Computed values

## amorphous multicomponent oxide with In, Ga and Zn cations in a mole ratio of 10:1:1, O atom (bonded to 3 In and 1 Ga at 2.07 to 2.18 Å), quenched structure 5, no defects
r2SCAN meta-GGA results
remark: such values missed their lab check; a learned potential made the glass
oxygen-17 quadrupolar coupling C_Q: 3.07 MHz
asymmetry parameter η of the electric field gradient tensor: 0.44

## bare CoSi2(111), ending in a Si-Co-Si trilayer, ordered monolayer of the amine C10H6F17N (R-NH2 → RNH2*, R = 1H,1H,2H,2H-perfluorodecyl), coverage 2.73 molecules nm⁻², 1 per surface cell
optB88-vdW on rev-vdW-DF2 geometries results
remark: not checked against measurements
SAM formation energy per molecule vs the unfunctionalized surface and gas-phase precursor (negative if exothermic): -1.98 eV

## bare rhodium (111) substrate, band of the symmetric C-H stretch of CH3 bonded to Si (3 modes per cell) at the reacting site after the step SiMe3(NMe2) → SiMe3* + NMe2*, cell area 1.0 nm²
rev-vdW-DF2 results
remark: the product may have lower forms
average bond length for the stretching mode: 1.106 Å

## H_i in a-In-Sn-O (In:Sn = 5:1), sample #4, 155 atoms
HSE06 (relaxed in HSE06) results
remark: a learned potential made the glass; not checked against measurements; the RPA puts such levels lower in energy
(+1/-1) CTL below the CBM (minimum-energy site for each charge, hydridic H only at -1): -1.28 eV
thermodynamic (+1/-1) level measured downwards from the conduction band minimum, with the site optimized separately for each charge state: -0.84 eV

## reaction AlH3(N(CH3)3)* → AlH2(N(CH3)3)* + H* on Al/Rh-terminated RhAl(110) precovered with 15.8 Rh per nm², surface cell area 1.01 nm²
optB88-vdW//rev-vdW-DF2 results
remark: the same calculation in rev-vdW-DF2 missed its lab check on clean surfaces' barriers; the clean surface's value is doubtful
transition-state energy relative to that on the clean surface, both referenced to the gas phase: -0.57 eV

## formation of CH3* and SiH3* from SiH3CH3* on the Si-terminated (10-12) face of NbSi2 precoated with silicon at 13.7 at./nm², surface cell area 1.53 nm²
rev-vdW-DF2 results
remark: not checked against measurements; the surface itself rearranges; the layer rearranges into a higher form than its reference, and a lower one may exist; the layer has a lower arrangement that the search missed
reaction energy at infinite separation of the adsorbed species: -0.90 eV

## ZnSe (F-43m) with Na on 6.25% of the Zn sites (1.4×10²¹ cm⁻³), periodic array of neutral dopants, at the undoped r2SCAN lattice, no spin-orbit coupling
LAK on r2SCAN geometries results
remark: the same calculation in HSE06 missed its lab check
calculated Eg(charged) − Eg(neutral) for the undoped host with as many holes in jellium: 0.025 eV
optical band gap widening (undoped host, same hole concentration, jellium background): 0.437 eV
hole effective mass from the plasma frequency (undoped host in jellium, same p): 0.747 m₀
unscreened plasmon energy of the undoped host at matched hole density in a homogeneous neutralizing background: 1.59 eV

## (101) surface of α-cristobalite SiO2 with 4.9 Q³ silanols/nm², band of the torsion of OH2 bonded to La (mixed with the rock of OH2 bonded to La; one mode per cell) at the reacting site after the step La-O-H* + Hf(NMe2)4 → La-O-Hf(NMe2)3* + HNMe2 (earlier: LaCp3 binds at O-H and loses Cp as CpH, then H2O replaces the grafted group's Cp with OH, releasing CpH (twice)), cell area 1.6 nm²
DFT (PBEsol) results
remark: not checked against measurements; another conformer than in r2SCAN+rVV10; other bonds also changed, which the equation doesn't show; the product may have lower forms
IIR per cell (E ⊥ surface): 41 km/mol

## bare W(110), C atom (bonded to 3 C and Ru, and to W of the surface) of intact adsorbed (2,4-dimethylpentadienyl)(ethylcyclopentadienyl)ruthenium, coverage 0.88 per nm²
RPBE ΔSCF on r2SCAN+rVV10 geometries results
remark: not checked against measurements; partly dissociated, with a bond stretched by over 18%
core-level C 1s binding-energy shift (relative to C bonded to 3 C and Ru in gaseous Ru(EtCp)(dmpd), 1.43, 1.43, 1.50 and 2.15 Å from its heavy neighbours, after adding the adsorbate-free surface's work function): -0.51 eV

## pristine bixbyite-type Y2O3(111), Br atom (bonded to 3 Y of the surface) of reacted HBr (split into Br (on Y) and H (on O)), coverage 0.52 × 10¹⁴ cm⁻²
r2SCAN+rVV10 results
remark: other products may be lower
minimum adsorbate–substrate bond length d(Br–Y): 3.02 Å
longest Br–Y(surf) bond length: 3.16 Å
z coordinate relative to the highest non-hydrogen atom of the slab without adsorbate: 1.1 Å

## (100) germanium with a 2×1 dimer reconstruction and every dimer atom singly H-terminated, etch step (*Ge)2GeI2 + HI(g) → (*Ge)GeI3 + *GeH (HI breaking the Ge-Ge back bond; once the site has reacted with 1 HI), 1.28 nm² surface cell
rev-vdW-DF2//r2SCAN+rVV10 results
remark: not checked against measurements
adsorption energy of the pre-reaction complex (negative if exothermic): -0.27 eV
relative energy of the product (separated reactants = 0): -0.45 eV

## AlI3 adsorbed on Cl-precovered (10.0 nm⁻²) Al-terminated Al3Ti(110), surface cell area 1.4 nm²
RPBE//rev-vdW-DF2 results
remark: the same calculation in rev-vdW-DF2 missed its lab check on clean surfaces; the surface itself rearranges; an adsorbed state may be short-lived; it may split as it lands; the layer has a lower arrangement that the search missed; may include a further rebuilding of the surface; it binds differently on the clean surface
adsorption energy penalty vs. the clean surface (positive = weaker binding): 1.57 eV

## SiH2I2 adsorbed on (111)-oriented, Ni/Si-terminated NiSi after prior adsorption of 1.7 CH2CHCH2 per nm², surface cell area 1.16 nm²
rev-vdW-DF2 results
remark: this method missed its lab check on clean surfaces; an adsorbed state may be short-lived; it may split as it lands
ΔE_ads (negative for stable adsorption): -0.64 eV

## clean m-HfO2(001), O atom (bonded to C and Si, and to 2 Hf of the surface) of intact adsorbed Si(OEt)4, coverage 0.95 × 10¹⁴ cm⁻²
r2SCAN ΔSCF on r2SCAN+rVV10 geometries results
remark: its lab check passed, but had no case like this; the surface is metastable, as it has a lower form; partly dissociated, with a bond stretched by over 18%; at best metastable, as a reacted form is lower
binding energy Eb of the oxygen 1s level with respect to the vacuum level of the surface without adsorbates (calibrated to one measured line): 537.61 eV
O 1s binding energy shift relative to the substrate peak: 1.57 eV
initial-state component of the O 1s binding energy shift with respect to the substrate line: 1.03 eV
ΔBE_final(O 1s) vs. substrate peak: 0.54 eV

## transfer of one nitrogen atom from N2O* to the surface, leaving NO*, on Mo(110) initially covered with 2.3 EtCp groups/nm², surface cell area 1.75 nm²
harmonic transition-state theory on rev-vdW-DF2 results
remark: this method missed its lab check on clean surfaces' barriers
lg(k_rev/s⁻¹) at 300 °C, site-normalised, unit coverages: -6.3
log10(reaction probability per collision from the gas) at 300 °C, site blocking by the layer ignored: 0.0

## HCO adsorbed on the (111) face of iridium already covered with 1.9 cyclopentadienyl ligands per square nanometer, surface cell area 1.61 nm²
RPBE//rev-vdW-DF2 results
remark: the same calculation in rev-vdW-DF2 missed its lab check on clean surfaces; the layer has a lower arrangement that the search missed; the clean surface's cell may differ in width
adsorption energy penalty vs. the clean surface (positive = weaker binding): 0.17 eV

## Ru(dmpd)2* → Ru(CH3C(CH2)CHC(CH2)CH2)(dmpd)* + H* on Ru(10-15) at 5.9 CO per nm² precoverage, 1.69 nm² cell, dmpd: 2,4-dimethylpentadienyl
harmonic transition-state theory on optB88-vdW//rev-vdW-DF2 results
remark: the same calculation in rev-vdW-DF2 missed its lab check on clean surfaces' barriers; may be too fast, as any rise to the separated fragments isn't counted
log10 of the forward rate constant in s⁻¹ at 200 °C: 9.6
log10 of the forward rate constant in s⁻¹ at 300 °C: 10.2
log10 of the forward rate constant in s⁻¹ at 400 °C: 10.6

## monoclinic ZrO2 (space group P21/c), Sc-on-Zr substitution, net spin moment: 2 μB for charge +1, 1 μB for charge 0, metastable defect configuration for charge 0
HSE06 hybrid DFT results
remark: the same atoms are lower as another defect; such energies were too low in their lab check
Eem for electron capture at q = +1 (vertical, if radiative): 3.70 eV

## periclase (MgO), interstitial Pd, in the lowest-energy configuration along its migration path
HSE06 hybrid DFT results
remark: not checked against measurements
lowest principal value of the defect elastic dipole, q = +2, Fermi energy at the valence-band maximum (expansion positive): 13.2 eV
elastic dipole P_mid (intermediate eigenvalue, positive for outward expansion of the crystal), charge +2, EF = VBM: 39.9 eV
largest eigenvalue of the defect force-dipole tensor at charge +2, with the Fermi level at the valence band edge (positive when the defect expands the lattice): 43.8 eV

## Hf on Al's site in a stack of amorphous Al2O3 between Mo(110) electrodes with 6.2 more O per nm², 2.3 Å from the electrode's outer plane at interface 1, at a site bonded to 5 O, 8.9×10¹³ per cm²
HSE06 hybrid DFT results
remark: one site in one model; a hybrid's energy for a metal is a doubtful reference; not checked against measurements
formation energy at the electrode's Fermi level (against hcp Hf and fcc Al): -0.72 eV

## a-Si3N4 with 4.3 NH2/nm² and 4.3 NH/nm², etch step (*N)3SiF + HCl(g) → (*N)2SiClF + *NH (HCl breaking the Si-N back bond), Si center, neighbors before reaction F (1.61 Å), N (1.74 Å), N (1.74 Å) and N (1.75 Å), scission of the 1.74 Å bond, 1.16 nm² cell
transition-state theory on r2SCAN+rVV10 results
remark: this method missed its lab check on barriers; a higher saddle may lie on the way; a proton is already shared or passed in the adsorbed state; its edge-sharing tetrahedra may be unusually reactive; one patch of a glass that a learned potential made; one site of one small amorphous model; the saddle covers only a later part of the step; the surface is metastable, as it has a lower form
log10 of the rate constant in s⁻¹ for reaction from the adsorbed state at 25 °C: -26.0
log10 of the rate constant in s⁻¹ for reaction from the adsorbed state at 250 °C: -9.4
log10 of the rate constant in s⁻¹ for reaction from the adsorbed state at 600 °C: -0.5

## wurtzite GaN, vacancy–S defect pair (V_N–S_N), charge-state-specific ground-state geometry
DD-r2SCAN results
remark: not checked against measurements
Ω_rel at q = 0: 10.9 Å3
slope of the defect formation energy versus biaxial strain in the (001) plane (tensile positive) for charge state 0: -135 meV/%
strain derivative of the defect formation energy for uniaxial stress along [100] (tensile strain positive), charge state 0, minimum over defect orientations: -94 meV/%
dE_f/dε for uniaxial stress ∥ [100] (ε > 0 in tension, q = 0, max. over orientations): 52 meV/%

## the gas-phase insertion TaI5 + SiHCl → Ta(SiHClI)I4
ωB97X-D3(BJ) results
remark: the bond is only partly broken in the product
Ta Hirshfeld charge (product): 0.24 e
Si Hirshfeld charge (product): 0.15 e

## NiSi2, type-B ledge (close-packed, with a triangular microfacet as its riser) on the (111)-oriented surface, CaF2-type, no reconstruction, step one layer high
r2SCAN+rVV10 on rescaled PBEsol geometries results
remark: not checked against measurements; not converged with the slab's thickness or the k-mesh; not resolved from the numerical error
step-step repulsion strength A (energy per length A/w² at step spacing w): 259 meV Å